First-principles data

## GaSe (P-6m2), Cd dopant on a Ga site (Cd_Ga) (site 1 of 2), on 1 of 16 sublattice sites
PBE+D3(BJ) results
ΔE_sub: 1.09 eV

## Mo5B6 (Cmmm), vanadium dopant on a Mo site (site 1 of 3), 10% V doping
r2SCAN+SOC results
DOS near E_F (about ±0.4 eV): 0.375 states/eV per atom

## (010)-oriented GaAlAsSb surface (Cm), 8.4 Å thick film
HSE06@PBE results
ionization energy: 5.22 eV

## (0001)-oriented InGaO3 surface (R-3), 19.1 Å thick film
r2SCAN results
calculated minimum direct energy gap: 2.343 eV
measured: bulk InGaO3 (β-Ga2O3 type, C2/m): band gap 3.3 eV (approximate)

## (100)-oriented FeB-type HfSi surface, 3.5 Å thick film
optB88-vdW results
surface energy per unit area: 2.52 J/m^2

## ordered Zr0.25Ti0.75N (Pm-3m), Hf dopant on a Zr site (Hf_Zr), on 1 of 4 sublattice sites
r2SCAN results
cell length a: 4.344 angstrom
mean distance between the dopant and its 6 nearest neighbours: 2.151 angstrom
ΔV/V (per-atom volumes): -0.379 %

## ordered GaSe0.5S0.5 (R3m), As dopant on a S site (As_S) (site 1 of 2), on 1 of 8 sublattice sites
PBEsol+D3 results
remark: doubtful: it includes the strain energy of another functional's geometry
ΔE_sub: 1.73 eV

## (11-20)-oriented CdSnSb2 surface (R3m), 7.1 Å thick film
PBEsol results
vacuum work function: 4.66 eV

## (110)-oriented ordered CuIn0.5Al1.5 surface (Fmm2), 8.6 Å thick film
PBEsol results
remark: doubtful
DOS near E_F (about ±0.2 eV): 0.358 states/eV per atom

## Li4PH (I41/a), (001) surface, 6.0 Å film
HSE06@PBE results
ionization energy: 3.85 eV

## Nb5Ge3 (Fmmm), neutral vacancy on the Nb sublattice (V_Nb) (4-fold site), supercell size: 32 atoms, chemical potential limit: Nb-rich
PET-OMat-S (machine-learned potential) results
energy of formation: 1.54 eV

## WSSe (P-3m1), sheet, 2 layers
vdW-DF-cx results
E_vac − E_CBM: 4.39 eV

## RuO2, (100) film, approximately 11 Å thick
PBEsol results
vacuum work function: 5.69 eV

## ordered Ga0.5Sc0.5N (R3m)
LDA results
remark: doubtful: it includes the strain energy of another functional's geometry
formation enthalpy: -1.47 eV/atom

## (0001)-oriented alpha-quartz GeO2 surface, 7.5 Å thick film
PBEsol results
calculated minimum direct energy gap: 3.022 eV
measured: bulk GeO2 (hexagonal, quartz type, P3121): band gap 6.6 eV

## Y2Ti2GeSi (P4mm)
PBE results
DOS near E_F (about ±0.4 eV): 1.031 states/eV per atom

## Pb2ZrTiO6 (P4mm)
MACE-MPA-0 (machine-learned potential) results
V/N: 14.7 Å^3/atom

## Al2CS (R3m)
LDA results
calculated max. energy gap near E_F: 0.789 eV
calculated E_LUMO − E_HOMO: 0.789 eV

## BiVP2Br2 (Pm), neutral vacancy on the P sublattice (v_P) (next to 2 V), calculated in a cell of 24 atoms
PBE+D3(BJ) results
largest displacement magnitude among host-lattice atoms: 1.071 angstrom

## (010)-oriented Sc2InN3 surface (Immm), 6.9 Å thick film
r2SCAN results
surface energy per unit area: 1.18 J/m^2

## (11-20)-oriented KO3Br surface (R3m), 12.1 Å thick film
PBE results
surface energy per unit area: 0.11 J/m^2

## zinc-blende InP (F-43m)
HSE06 results
calculated electronic band gap: 1.26 eV
measured: band gap 1.35 eV (sphalerite, at Γ)

## In2O3, (0001) film, roughly 10 Å in thickness, outermost In sites occupied by Ga
PBE results
calculated electronic band gap: 1.63 eV

## InGaSeTe (P3m1), sheet, 3-layer slab
HSE06 results
calculated electronic band gap: 1.20 eV